DFT results

At the r²SCAN on HSE06 geometries level, Co at the La position in hexagonal La2O3 in P-3m1 (charge +2, spin 3, about Cs symmetry, nucleus: La with 7 O at 2.32 to 2.77 Å, 3.38 Å from the atom with the most spin, mean of 2 alike) (remark: hardly checked against measurements for such a metal; a lower, rearranged state exists; the isotropic part lacks core polarization) shows an isotropic part of the ¹³⁹La hyperfine tensor of 5.53 MHz and an anisotropic ¹³⁹La hyperfine coupling constant b (A∥ = a + 2b) of 1.88 MHz.